Simulation summary

- EuSi2O2N2 (space group Cmc2_1): r²SCAN (remark: the magnetic order is undecided) total magnetic moment per atom 1.0 μ_B/atom
- intermetallic GdZn2In (space group Pmma): r²SCAN ρ 8.16 g cm⁻³, energy relative to the most stable decomposition products 70 meV atom⁻¹, crystal binding energy relative to isolated atoms 2.73 eV/atom, electronic density of states at the Fermi level N(EF) 0.36 per eV per atom
- uranium zirconium nitride (U3ZrN4) (space group Pm-3m): r²SCAN maximum atomic magnetic moment μ_max 1.21 Bohr magnetons, magnetic polarization J 0.00 T, absolute value of the spin polarization at EF 0.0 %, energy gain of the FM state over the most stable alternative spin configuration -18 meV per magnetic atom
- Cs2CdI2Cl2 (space group I4/mmm): HSEsol cell volume per atom 38 A^3/atom
- lutetium hafnium niobium oxide (LuHfNbO6) (space group Pc): HSE total magnetic moment per atom 0.0 μ_B/atom
- Pd2ClF3 (space group P-1): r²SCAN enthalpy of formation -1.2 eV/atom
- ordered Cs0.5K0.5O (space group Imm2): HSE calculated smallest direct gap 3.39 eV
- cobalt palladium fluoride (CoPdF6) (space group R-3): r2SCAN+U cell volume per atom 12 A^3/atom
- sodium calcium chromium hydride (NaCaCrH6) (space group F-43m): r²SCAN maximum atomic magnetic moment μ_max 2.01 Bohr magnetons, magnetic polarization J 0.00 T, energy gain of the FM state over the most stable alternative spin configuration -7 meV per magnetic atom
- platinum boride (Pt2B) (space group Pnnm): r²SCAN bulk modulus K 241 GPa
- barium zinc fluoride (BaZnF4) (space group I4_1/a): r2SCAN+rVV10 total magnetic moment per atom 0.0 μ_B/atom
- magnesium zirconium sulfide (MgZrS2) (space group P6_3/mmc), spin polarization neglected: r²SCAN ρ 4.21 g cm⁻³, crystal binding energy relative to isolated atoms 5.02 eV/atom
- NbCoSn (space group F-43m): r²SCAN enthalpy of formation -0.3 eV/atom
- LaPaS4 (space group R-3m): r²SCAN bulk modulus K 85 GPa
- potassium chromium vanadium fluoride (KCrVF6) (space group Cmc2_1): r2SCAN+U total magnetic moment per atom 0.0 μ_B/atom
- thallium scandium fluoride (TlSc2F7) (space group C2/m): r2SCAN+rVV10 cell volume per atom 16 A^3/atom
- sodium tantalum oxide (NaTaO2) (space group R3m): r²SCAN cell volume per atom 11 A^3/atom
- barium beryllium bismuth nitride (Ba2BeBiN) (space group Cmcm): r²SCAN calculated energy gap 1.0 eV
- cesium copper selenide (CsCu2Se2) (space group I4/m): r²SCAN enthalpy of formation -0.6 eV/atom
- sodium yttrium iron oxide (NaY2FeO6) (space group P2_1/c): GGA-PBE enthalpy of formation -2.4 eV/atom
- RbCr(C2O4)2·2H2O (space group C2/m): r²SCAN total magnetic moment per atom 0.0 μ_B/atom
- P3N5H4Br6 (space group Cm): r2SCAN+D4 ρ 2.92 g cm⁻³, energy relative to the most stable decomposition products 87 meV atom⁻¹
- actinium copper chloride (AcCuCl4) (space group P-6): r2SCAN+rVV10 ρ 4.64 g cm⁻³, energy relative to the most stable decomposition products 49 meV atom⁻¹, crystal binding energy relative to isolated atoms 4.34 eV/atom
- calcium lanthanum manganese iodide (CaLa3Mn3I) (space group R-3m): GGA-PBE ρ 5.76 g cm⁻³, energy relative to the most stable decomposition products 472 meV atom⁻¹, crystal binding energy relative to isolated atoms 3.30 eV/atom, electronic density of states at the Fermi level N(EF) 1.28 per eV per atom